DFT results

wurtzite GaN [P6_3mc, hexagonal], Zn(Ga)-Fe(Ga) pair, total magnetic moment 4 μB for q = 0 and 5 μB for q = -1, metastable configuration at q = 0 by HSE -> transition level above valence band (0/-1) 0.64 eV, transition level below conduction band (0/-1) 2.58 eV
AlNi [Pm-3m, cubic], rearranged defect that started as H on the Al site by RPBE + defect scattering theory (remark: not checked against measurements; a host atom left its site as it relaxed; another form has nearly the same energy) -> residual resistivity in the dilute limit 8.07 μΩ cm per at.%
Nb impurity at the Σ5 (210)[001] symmetric tilt grain boundary in face-centered cubic Cu, on the most open Cu site of the GB, 1 solute/0.86 nm² by r²SCAN (remark: this method missed its lab check) -> segregation energy from a substitutional site in bulk Cu (negative if bound) -0.63 eV
regular bond between Si and O near the interface of HfO2/SiO2/Si(110), 1.0 Å into the amorphous SiO2 from interface 1, the upper (110) face of Si against SiO2, total charge 0, reaction: among the atoms of Si-O + HF, a step that breaks O-H and F-H and forms O-H, Si-F, O-Hf and Si-F by r²SCAN + transition-state theory with a kT/h prefactor (remark: one path at one site in one model; a more direct path may be much lower; not checked against measurements) -> log10 of the zero-point-corrected forward rate per second (at 125 °C) 2.2, log10 of the zero-point-corrected forward rate per second (at 400 °C) 6.8, log10 of the zero-point-corrected reverse rate per second (at 125 °C) 8.8, log10 of the zero-point-corrected reverse rate per second (at 400 °C) 10.7
subsurface O migration toward the (10-11) surface of Ru, 7 O adatoms per cell (10.6 nm⁻²), the most weakly bound one resurfacing from its preferred site at most 2.15 Å deep to its preferred surface site while the rest remain adsorbed by rev-vdW-DF2 (remark: not checked against measurements; a host atom moved far off its site) -> overall barrier (without zero-point energy) 0.36 eV, zero-point correction to the barrier -0.03 eV, rate prefactor (300 °C) 8e+12 s⁻¹
pristine cobalt (0001) substrate, C atom (in CH3Zn; bonded to 3 H and Zn) of reacted ZnMe2 (split into CH3Zn (on Co) and CH3 (on Co)), adsorbate coverage of 1.19 per nm² by PBEsol ΔSCF on r²SCAN+rVV10 geometries (remark: its lab check passed, but had no case like this; other products may be lower; the hole is probably overscreened in this small cell; a charge-transfer final state, so the main line may lie higher) -> core-level C 1s binding energy (from the Fermi level, calibrated to one measured line) 283.14 eV
free-standing ZrO2 slab (parent phase: monoclinic P21/c, orientation: (001), cation layers: 6), bare 2×1 supercell of 54 Å² with 1 Y substituting for Zr and 1 interstitial H, dopants in the surface cation layer by r²SCAN on r²SCAN+rVV10 geometries (remark: the same calculation in r2SCAN+rVV10 missed its lab check) -> segregation energy from the film's middle (negative if favorable) -1.411 eV per Y
rutile SnO2 [P4_2/mnm, tetragonal], N(O)-Ga(Sn) pair, charge -1, spin 1/2, about C2v symmetry, nucleus: Sn with 5 O at 2.07 to 2.09 Å and 1 N at 2.11 Å, 2.11 Å from the atom with the most spin, mean of 2 alike by r²SCAN on HSE06 geometries (remark: the isotropic part lacks core polarization) -> isotropic ¹¹⁹Sn hyperfine coupling a 472 MHz, axial ¹¹⁹Sn hyperfine coupling b (A∥ = a + 2b) 11.8 MHz
O vacancy complexed with 2 H near the Al2O3/As-terminated In0.5Ga0.5As(001) heterointerface, 1.0 Å into the amorphous Al2O3 from interface 1, the upper (001) face of In0.5Ga0.5As terminated in arsenic, against Al2O3 by r²SCAN (remark: one site in one model; one charge is only metastable; the glass itself may hold the carrier; includes a wider rearrangement of the stack; the same calculation in HSE06 missed its lab check) -> transition level above valence band of In0.5Ga0.5As (0/-1) 0.99 eV, transition level above valence band of In0.5Ga0.5As (0/-2) 0.53 eV
the reaction hfac* + N2H4* → Hhfac* + NH2NH* on Ir(100), Hhfac: hexafluoroacetylacetone (enol), hfac: hexafluoroacetylacetonate by harmonic transition-state theory on rev-vdW-DF2 (remark: this method missed its lab check on barriers) -> log10 of the forward rate constant in s⁻¹ (200 °C, per site at unit coverages) 9.9, log10 of the forward rate constant in s⁻¹ (300 °C, per site at unit coverages) 10.3, log10 of the forward rate constant in s⁻¹ (400 °C, per site at unit coverages) 10.6, log10 of the backward rate constant in s⁻¹ (300 °C, per site at unit coverages) 8.6
amorphous In-Ga-Zn oxide (In:Ga:Zn = 2:3:1), 36 Ga atoms, defect-free, quenched sample 4 by HSE06 on r²SCAN geometries (remark: such values missed their lab check; a learned potential made the glass) -> mean size of the quadrupole coupling C_Q of ⁷¹Ga (over all) 14.1 MHz, mean size of the quadrupole coupling C_Q of ⁷¹Ga (over the 24 bonded to 4 O) 14.3 MHz, mean size of the quadrupole coupling C_Q of ⁷¹Ga (over the 10 bonded to 5 O) 14.1 MHz
ordered In0.25Al0.75P [P-43m, cubic], Pb(In) defect, atomically ordered alloy by HSE -> distance from the Pb atom to its nearest neighbour, P (charge -1) 2.73 Å, displacement of the Pb atom from the lattice site (charge -1) 0.03 Å
C [Fd-3m], Be on C's site next to interstitial H, charge 0, spin 1/2, about Cs symmetry, nucleus: C with 3 C at 1.50 to 1.52 Å and 1 Be at 1.58 Å, 2.74 Å from the atom with the most spin, mean of 2 alike by DD-PBE0 on HSE06 geometries (remark: probably depends on the cell's size) -> isotropic ¹³C hyperfine coupling a 5.23 MHz, axial ¹³C hyperfine coupling b (A∥ = a + 2b) 5.80 MHz, net spin on the atom (in its Voronoi cell) 0.040 electrons
hexagonal La2O3 [P-3m1], Fe on La's site, net spin 6 μB at charge +1 and 5 μB at charge 0 by DD-r²SCAN (remark: such values missed their lab check) -> relaxation energy (charge +1, from the geometry of charge 0) 1.06 eV, Huang Rhys factor (charge +1, from the geometry of charge 0) 38, effective phonon energy (charge +1, along the +1/0 configuration coordinate) 23 meV, relaxation energy (charge 0, from the geometry of charge +1) 1.19 eV, Huang Rhys factor (charge 0, from the geometry of charge +1) 40, effective phonon energy (charge 0, along the +1/0 configuration coordinate) 25 meV
gas-phase dissociative ionization e⁻ + Sn(iPr)(NMe2) → Sn(iPr) + NMe2⁺ (rearranged) + 2 e⁻ by B2GP-PLYP-D3(BJ)//ωB97X-D3(BJ) (remark: not checked against measurements) -> thermochemical threshold energy at 0 K 8.52 eV
P21/c HfO2 with 3.12% of the cations replaced by Mg and 3.12% by Mo, no applied stress, one SQS realization with cell contents Hf30MgMoO64 by GGA-PBEsol (remark: not checked against measurements) -> mean optical permittivity 5.09